SnGaAgSe₄ (Imma, orthorhombic) / DFT (r2SCAN) / Debye temperature from elastic constants 204.9 K
Mo₄WNb (Cmmm, orthorhombic) / hybrid DFT (HSE06) / Debye temperature from elastic constants 450.1 K
In3GaAl2Sb5P (Cm) / PET-MAD-S 1.6 (machine-learned potential) / Debye temperature from elastic constants 238.1 K
ordered Zr₀.₅Ti₀.₅Co (Fm3̄m, cubic) / N12 / Debye temperature from elastic constants 287.1 K
Zn₂CaRb₂S₄ (C2/m, monoclinic) / DFT (r2SCAN) / Debye temperature from elastic constants 273.9 K
Al₃B₃Sb₄As₂ (P3m1, trigonal) / DFT (PBEsol) / Debye temperature from elastic constants 335.3 K
CaZn2Ga (R-3m), on the lattice of CaCu2Ga / DFT (r2SCAN) / Debye temperature from elastic constants 300.8 K
BeZn4Te5 (I-4) / DFT (PBEsol) / Debye temperature from elastic constants 241.0 K
C₆H₂₈N₆S₆Si₂ (P1̄, triclinic) / DFT (r2SCAN) / Debye temperature from elastic constants 339.1 K
CrFrSe₂ (R3̄m, rhombohedral) / DFT (PBEsol) / Debye temperature from elastic constants 227.5 K
Nb₂LiNaSe₄ (P3̄m1, trigonal) / DFT (r2SCAN) / Debye temperature from elastic constants 354.8 K
FeSc₄SeS₂ (P2/m, monoclinic) / DFT (PBEsol) / Debye temperature from elastic constants 436.7 K
ZnK₂Se₂ (Ibam, orthorhombic), lattice fixed to that of K₂MnSe₂ / DFT (PBEsol) / Debye temperature from elastic constants 188.4 K
Al₆NiTi (C2, monoclinic) / MEAM (force field) / Debye temperature from elastic constants 462.0 K
CrMnAl (I4mm) / DFT (PBEsol) / Debye temperature from elastic constants 684.6 K
Cu₂MgCa₂ (Immm, orthorhombic) / DFT (r2SCAN) / Debye temperature from elastic constants 277.7 K
LaMg₂SbO₆ (R3, rhombohedral) / DFT (PBEsol) / Debye temperature from elastic constants 484.6 K
Rh₂NbZr₂ (Immm, orthorhombic), lattice fixed to that of Zr₂NbCo₂ / hybrid DFT (HSE06) / Debye temperature from elastic constants 321.7 K
Sr2CdZnO2Se2 (P3m1), on the lattice of Sr2CdZnO2S2 / DFT (PBEsol) / Debye temperature from elastic constants 275.7 K
BeCd₃SeTe₃ (P3m1, trigonal) / DFT (PBEsol) / Debye temperature from elastic constants 183.1 K
Cr₂MoNbC₂ (Pm, monoclinic) / DFT (r2SCAN) / Debye temperature from elastic constants 622.7 K
Bi₃O₄Br (P4/mmm, tetragonal) / vdW-DF3-opt2 / Debye temperature from elastic constants 249.6 K
AlGa₄In₃N₈ (Pm, monoclinic) / PET-OMAD-S (machine-learned potential) / Debye temperature from elastic constants 495.2 K
CaBa₂Sb₂ (P3̄m1, trigonal) / DFT (r2SCAN) / Debye temperature from elastic constants 135.3 K